First-principles data

a mean-field microkinetic model on optB88-vdW//rev-vdW-DF2 (worse than guessing on published processes) gives the IrCp(CO)2/O3 thermal ALD process for Ir on Ir(111) (doses: 10 Pa for 2 s then 100 Pa for 10 s, with 5 s purges) (remark: this model missed its lab check; the precursor already loosens a ligand as it lands; the model has no sink for the precursor's carbon, so any that stays limits growth; saturation is unsure, as dense layers rebuild the surface; no growth of Ir, with solid IrO2 favoured; that may be false, as this functional puts deposition too far uphill) a net Ir growth per cycle at 100 °C of 0.00 atoms/nm² and a net Ir growth per cycle at 200 °C of 0.00 atoms/nm².